DFT results

Formula & Symmetry & Case & Method & Remark & Result \\
\hline
C4H13N3NiO6V2 & P-1, triclinic & - & r2SCAN+rVV10 & - & exfoliation energy 14.2 meV/Å²; exfoliation energy 14 meV/atom; layer ionisation energy 4.60 eV; layer electron affinity 2.85 eV \\
BeSeO3·H2O & P212121, orthorhombic & O vacancy (VO), site 4a at 0.23 0.42 0.14 & DD-RSH-CAM & further charges may be stable & transition level above valence band (+2/0) 4.01 eV; transition level below conduction band (+2/0) 4.89 eV \\
Rb3H6TeO6Cl3 & R-3c & (02-21) surface, ending in Rb (out of RbHO2) over H, O, HCl, RbCl, Cl (out of HCl) and RbHO2, from the bulk band edges & HSE06 & - & ionization energy 7.56 eV \\
MoTe2 & P-6m2, hexagonal & substitutional F impurity at the Te site (FTe), site 2h at 1/3 2/3 0.08 & r2SCAN+rVV10 with HSE06 band edges & - & transition level above valence band (+1/0) 0.72 eV; transition level below conduction band (+1/0) 0.56 eV \\
KDyS2 & R-3m, rhombohedral & Dy on the K site (DyK), in the growth that favours it most & r2SCAN+rVV10 with HSE06 band edges & further charges may be stable & formation energy with Fermi level in mid gap -0.96 eV \\
β-NH4LiSO4(010) surface & Pna21, orthorhombic & H-terminated, with H, NO and 2 H beneath, from the bulk band edges & r2SCAN & - & electron affinity 0.41 eV \\
Ca2TiSnSi2O10 & P-1, triclinic & substitutional Sb impurity at the Sn site (SbSn) & HSE06 & - & transition level above valence band (+1/0) 4.07 eV; transition level below conduction band (+1/0) 0.98 eV; transition level above valence band (0/-1) 4.87 eV; transition level below conduction band (0/-1) 0.18 eV \\
NaSi & C2/c, monoclinic & substitutional As impurity at the Si site (AsSi), site 8f at 0.06 0.2 0.69 & r2SCAN with HSE06 band edges & - & unpaired electrons (charge +1) 0.00; unpaired electrons (charge 0) 1; unpaired electrons (charge -1) 0.00 \\